Simulation summary

Task: estimate the HSE06 on r²SCAN geometries result for an O atom (bonded to 1 In, 2 Ga and 1 Zn; 2.76 Å from the defect) at an O vacancy holding two H (charge 0; as two H on metals; the missing O was bonded to 3 In and 1 Zn; nearest metals Zn at 1.9 Å, In at 2.2 Å, In at 2.2 Å, In at 2.3 Å and Ga at 3.1 Å) in a-InGaZnO4 model prepared by cooling at 3 K/ps (remark: such values missed their lab check; a learned potential made the glass).
Answer: C_Q(¹⁷O) -2.21 MHz